Simulation summary

Q: What does PBEsol give for a neutral copper-on-nickel antisite defect (CuNi) in Cu3Ni (space group I4/mmm) (32-atom cell, Cu-rich)?
A: The E_f is -0.04 eV.

Task: estimate the r2SCAN result for the neutral copper vacancy (VCu) (next to 2 Au, 3 Cu and 5 Sn) in Sn4Cu5Au (space group P1) (30-atom cell, from the pure elements).
Answer: E_f -0.46 eV

Task: estimate the HSE06 result for a neutral silver-on-copper antisite defect (AgCu) in Cu2AgPd3 (space group P4/mmm) (24-atom cell, from the pure elements) (remark: doubtful: it includes the strain energy of another functional's geometry).
Answer: E_f 0.61 eV

Task: estimate the HSE06 result for a neutral H interstitial in CrAl (space group P4/nmm) (32-atom cell, Al-rich) (remark: doubtful: it includes the strain energy of another functional's geometry).
Answer: E_f 0.03 eV

Q: What does PBEsol give for a neutral scandium-on-strontium antisite defect (ScSr) in RuScSr2O6 (space group C2/m) (30-atom cell, from the pure elements) (remark: not the ground state)?
A: The E_f is -0.56 eV.

Q: What does r2SCAN give for a neutral indium-on-aluminum antisite defect (InAl) in Al2GaInP4 (space group Pmm2) (64-atom cell, from the pure elements)?
A: The E_f is 0.82 eV.

Task: estimate the r2SCAN result for the neutral arsenic vacancy (VAs) (8-fold site) in Cu2K3RbAs2 (space group Pm) (32-atom cell, from the pure elements) (remark: doubtful: a label or description may not fit the structure that was computed).
Answer: E_f 3.87 eV

Task: estimate the PET-MAD-S 1.6 (machine-learned potential) result for a neutral selenium self-interstitial (Se_i) in ZnBa2Se3 (space group Pnma) (48-atom cell, from the pure elements).
Answer: E_f 1.54 eV